Calculated properties

* C₂H₈Cl₂N₄O₂Zn (space group P-1): HSE06+D3 mean atomic volume 11 Å^3/atom
* bismuth indium selenide BiInSe₃ (space group R3m): LDA harmonic mean of the directional hole effective masses 0.323 m₀